Formula	System	Functional	Remark	Result
amorphous In-Ga oxide (In:Ga = 3:1)	O atom (bonded to 2 In and 1 Ga; 3.75 Å from the defect) at interstitial H (charge -1; as a hydroxyl; nearest metals In at 2.5 Å, In at 2.6 Å, In at 2.8 Å, In at 3.0 Å and In at 3.3 Å)	r2SCAN	such values missed their lab check; a learned potential made the glass; it may ionize in a larger cell; metals trap two of the electrons, and in HSE06 such forms are almost never as stable as charge +1	quadrupole coupling C_Q of ¹⁷O 3.95 MHz; field-gradient asymmetry η 0.64
amorphous indium zinc oxide with an atomic In:Zn ratio of 1:5	O atom (bonded to 2 In and 2 Zn at 2.01 to 2.32 Å), undefected host, quenched structure no. 4	HSE06 on r²SCAN geometries	such values missed their lab check; a learned potential made the glass	quadrupole coupling C_Q of ¹⁷O 3.75 MHz
amorphous indium gallium oxide with an atomic In:Ga ratio of 1:5	O atom (bonded to 3 Ga; 3.12 Å from the defect) at an O vacancy (charge 0; the missing O was bonded to 3 Ga; nearest metals Ga at 1.5 Å, Ga at 1.6 Å, Ga at 2.1 Å, Ga at 3.3 Å and Ga at 3.4 Å)	LAK on r²SCAN geometries	such values missed their lab check; a learned potential made the glass	quadrupole coupling C_Q of ¹⁷O 5.31 MHz
amorphous Ga-Zn oxide (Ga:Zn = 2:1)	O atom (bonded to 2 Ga and 1 Zn at 1.87 to 1.94 Å), defect-free, quenched sample 7	HSE06 on r²SCAN geometries	such values missed their lab check; a learned potential made the glass	quadrupole coupling C_Q of ¹⁷O 6.54 MHz
amorphous indium zinc oxide with an atomic In:Zn ratio of 2:1	O atom (bonded to 2 In and 2 Zn; 3.29 Å from the defect) at an O vacancy (charge 0; the missing O was bonded to 1 In and 3 Zn; nearest metals Zn at 1.9 Å, In at 2.2 Å, Zn at 2.3 Å, Zn at 2.3 Å and In at 3.3 Å)	r2SCAN	such values missed their lab check; a learned potential made the glass; includes a lasting rearrangement of the glass	quadrupole coupling C_Q of ¹⁷O 1.61 MHz; field-gradient asymmetry η 0.28
amorphous gallium zinc oxide with an atomic Ga:Zn ratio of 1:2	O atom (bonded to 3 Ga; 2.93 Å from the defect) at an O vacancy holding one H (charge +1; as H on metal; the missing O was bonded to 2 Ga and 1 Zn; nearest metals Zn at 1.9 Å, Ga at 2.0 Å, Ga at 2.4 Å, Zn at 3.2 Å and Ga at 3.3 Å)	r2SCAN	such values missed their lab check; a learned potential made the glass	quadrupole coupling C_Q of ¹⁷O 4.88 MHz; field-gradient asymmetry η 0.35
amorphous indium zinc oxide with an atomic In:Zn ratio of 1:1	O atom (bonded to 4 In at 2.03 to 2.32 Å), undefected host, quenched structure no. 6	HSE06 on r²SCAN geometries	such values missed their lab check; a learned potential made the glass	quadrupole coupling C_Q of ¹⁷O -4.74 MHz
amorphous InGaZnO_x (In/Ga/Zn molar ratio 10/1/1)	O atom (bonded to 3 In and 1 Zn; 3.52 Å from the defect) at an O vacancy with one H 2.6 Å away (charge -1; as H on metal; the missing O was bonded to 3 In; the metals nearest to the vacant site are In at 1.9 Å, In at 2.2 Å, In at 2.3 Å, In at 2.9 Å and Zn at 3.2 Å)	HSE06 on r²SCAN geometries	such values missed their lab check; a learned potential made the glass; it may ionize in a larger cell; metals trap two of the electrons, and in HSE06 such forms are almost never as stable as charge +1	quadrupole coupling C_Q of ¹⁷O -2.62 MHz
amorphous In-Ga-Zn oxide (In:Ga:Zn = 2:1:2)	O atom (bonded to 2 In and 1 Zn; 1.98 Å from the defect) at interstitial H (charge +1; as a hydroxyl; nearest metals Zn at 2.4 Å, Zn at 2.5 Å, Zn at 2.5 Å, In at 2.6 Å and In at 3.0 Å)	r2SCAN	such values missed their lab check; a learned potential made the glass; includes a lasting rearrangement of the glass	quadrupole coupling C_Q of ¹⁷O 4.98 MHz; field-gradient asymmetry η 0.75
amorphous In-Ga-Zn oxide (In:Ga:Zn = 3:1:1)	O atom (bonded to 1 In and 2 Ga; 2.70 Å from the defect) at an O vacancy with one H 3.9 Å away (charge -1; as H on metal; the missing O was bonded to 2 In and 1 Zn; the metals nearest to the vacant site are Ga at 1.1 Å, Zn at 1.8 Å, Zn at 2.0 Å, In at 3.3 Å and Zn at 3.4 Å)	HSE06 on r²SCAN geometries	such values missed their lab check; a learned potential made the glass; it may ionize in a larger cell; metals trap two of the electrons, and in HSE06 such forms are almost never as stable as charge +1	quadrupole coupling C_Q of ¹⁷O 6.12 MHz
amorphous InGaZnO_x (In/Ga/Zn molar ratio 1/2/1)	O atom (bonded to 3 In and 1 Ga; 2.78 Å from the defect) at an O vacancy with two H 2.2 and 4.7 Å away (charge +2; as one H on metal and a hydroxyl; the missing O was bonded to 2 In, 1 Ga and 1 Zn; the metals nearest to the vacant site are Zn at 2.0 Å, Ga at 2.1 Å, In at 2.5 Å, In at 2.9 Å and Ga at 3.2 Å)	r2SCAN	such values missed their lab check; a learned potential made the glass	quadrupole coupling C_Q of ¹⁷O 1.90 MHz; field-gradient asymmetry η 0.86
amorphous InGaZnO_x (In/Ga/Zn molar ratio 5/1/6)	O atom (bonded to 1 In, 1 Ga and 2 Zn; 2.94 Å from the defect) at interstitial H (charge +1; as a hydroxyl; nearest metals Zn at 2.4 Å, Zn at 2.4 Å, In at 2.6 Å, Ga at 2.7 Å and In at 2.9 Å)	r2SCAN	such values missed their lab check; a learned potential made the glass; the sign means little, as η is near 1	quadrupole coupling C_Q of ¹⁷O 1.70 MHz; field-gradient asymmetry η 0.95
amorphous In-Ga-Zn oxide (In:Ga:Zn = 3:2:1)	O atom (bonded to 1 In and 2 Ga; 2.79 Å from the defect) at an O vacancy holding one H (charge -1; as H on metal; the missing O was bonded to 2 In and 2 Ga; nearest metals Ga at 1.6 Å, Ga at 1.7 Å, In at 2.5 Å, In at 2.9 Å and In at 3.5 Å)	HSE06 on r²SCAN geometries	such values missed their lab check; a learned potential made the glass; metals trap two of the electrons, and in HSE06 such forms are almost never as stable as charge +1; includes a lasting rearrangement of the glass	quadrupole coupling C_Q of ¹⁷O 4.71 MHz
amorphous Ga-Zn oxide (Ga:Zn = 5:1)	O atom (bonded to 1 Ga and 2 Zn at 1.82 to 1.91 Å), defect-free, quenched sample 5	r2SCAN	such values missed their lab check; a learned potential made the glass	quadrupole coupling C_Q of ¹⁷O 5.00 MHz; field-gradient asymmetry η 0.56
amorphous InGaZnO_x (In/Ga/Zn molar ratio 4/1/1)	O atom (bonded to 3 In and 1 Zn; 2.88 Å from the defect) at an O vacancy holding one H (charge -1; as H on metal; the missing O was bonded to 3 In; nearest metals In at 2.0 Å, In at 2.1 Å, In at 2.3 Å, In at 3.1 Å and In at 3.3 Å)	LAK on r²SCAN geometries	such values missed their lab check; a learned potential made the glass; metals trap two of the electrons, and in HSE06 such forms are almost never as stable as charge +1; includes a lasting rearrangement of the glass	quadrupole coupling C_Q of ¹⁷O -2.05 MHz
amorphous In-Ga-Zn oxide (In:Ga:Zn = 1:1:2)	O atom (bonded to 1 In and 3 Zn; 2.62 Å from the defect) at an O vacancy holding one H (charge -1; as H on metal; the missing O was bonded to 2 In and 2 Zn; nearest metals Zn at 1.7 Å, Zn at 2.0 Å, In at 2.1 Å, In at 2.1 Å and In at 3.1 Å)	HSE06 on r²SCAN geometries	such values missed their lab check; a learned potential made the glass; it may ionize in a larger cell; metals trap two of the electrons, and in HSE06 such forms are almost never as stable as charge +1	quadrupole coupling C_Q of ¹⁷O 1.22 MHz
amorphous indium zinc oxide with an atomic In:Zn ratio of 1:2	O atom (bonded to 1 In and 2 Zn; 3.75 Å from the defect) at interstitial H (charge +1; as a hydroxyl; nearest metals In at 2.5 Å, In at 2.5 Å, In at 2.6 Å, In at 2.7 Å and In at 3.5 Å)	HSE06 on r²SCAN geometries	such values missed their lab check; a learned potential made the glass; includes a lasting rearrangement of the glass	quadrupole coupling C_Q of ¹⁷O 4.16 MHz
amorphous InGaZnO_x (In/Ga/Zn molar ratio 2/3/1)	O atom (bonded to 2 Ga; 3.34 Å from the defect) at interstitial H (charge +1; as a hydroxyl; nearest metals Ga at 2.5 Å, In at 2.7 Å, In at 2.9 Å, Zn at 3.1 Å and Ga at 3.1 Å)	LAK on r²SCAN geometries	such values missed their lab check; a learned potential made the glass	quadrupole coupling C_Q of ¹⁷O -5.04 MHz
amorphous indium gallium oxide with an atomic In:Ga ratio of 1:2	O atom (bonded to 3 Ga at 1.89 to 1.96 Å), undefected host, quenched structure no. 8	r2SCAN	such values missed their lab check; a learned potential made the glass	quadrupole coupling C_Q of ¹⁷O 4.16 MHz; field-gradient asymmetry η 0.09
amorphous indium gallium oxide with an atomic In:Ga ratio of 1:1	O atom (bonded to 3 In; 2.83 Å from the defect) at an O vacancy (charge +2; the missing O was bonded to 1 In and 2 Ga; nearest metals In at 2.2 Å, Ga at 2.4 Å, Ga at 2.8 Å, In at 2.9 Å and In at 3.4 Å)	r2SCAN	such values missed their lab check; a learned potential made the glass; includes a lasting rearrangement of the glass	quadrupole coupling C_Q of ¹⁷O 5.06 MHz; field-gradient asymmetry η 0.44
amorphous indium zinc oxide with an atomic In:Zn ratio of 5:1	O atom (bonded to 3 In at 2.07 to 2.10 Å), undefected host, quenched structure no. 6	r2SCAN	such values missed their lab check; a learned potential made the glass	quadrupole coupling C_Q of ¹⁷O 4.77 MHz; field-gradient asymmetry η 0.30
amorphous In2O3	O atom (bonded to 3 In at 2.01 to 2.14 Å), defect-free, quenched sample 5	HSE06 on r²SCAN geometries	such values missed their lab check; a learned potential made the glass	quadrupole coupling C_Q of ¹⁷O 4.71 MHz
amorphous InGaZnO_x (In/Ga/Zn molar ratio 2/1/3)	O atom (bonded to 2 In, 1 Ga and 1 Zn; 3.60 Å from the defect) at an O vacancy holding two H (charge 0; as two H on metals; the missing O was bonded to 4 In; nearest metals In at 2.2 Å, In at 2.3 Å, In at 2.4 Å, In at 2.8 Å and Zn at 3.0 Å)	LAK on r²SCAN geometries	such values missed their lab check; a learned potential made the glass	quadrupole coupling C_Q of ¹⁷O -2.82 MHz
amorphous indium gallium oxide with an atomic In:Ga ratio of 2:1	O atom (neighbours Ga at 1.81 Å (which has 4 O), In at 2.05 Å (6 O), In at 2.08 Å (6 O); 3.52 Å from the defect) at an O vacancy (charge +2; the missing O was bonded to 2 In and 1 Ga; nearest metals Ga at 1.9 Å, In at 2.5 Å, In at 2.8 Å, In at 3.2 Å and In at 3.6 Å)	LAK on r²SCAN geometries	such values missed their lab check; a learned potential made the glass; includes a lasting rearrangement of the glass	quadrupole coupling C_Q of ¹⁷O 4.28 MHz; field-gradient asymmetry η 0.16